First-principles data

Measurements on YVO4 (I41/amd) find an optical gap of 4.0 eV (absorption edge, approximate).
Q: What does r2SCANh give for YVO4 (I41/amd)?
A: The calculated band gap is 4.20 eV.